Q: What does AM05 give for fcc Fe (remark: not the ground state; doubtful)?
A: The longitudinal wave velocity of the polycrystalline aggregate is 7.845 km s⁻¹, the polycrystalline shear wave velocity is 4.544 km s⁻¹ and the Θ_D (elastic) is 701.6 K.
When Fe (Im-3m) is measured, the longitudinal speed of sound is 5.96 km/s (bulk (plate) velocity). When Fe (cubic) is measured, the transverse speed of sound is 3.23 km/s (0 K). When Fe (phase not stated) is measured, the Debye temperature is 470 K (low temperature limit).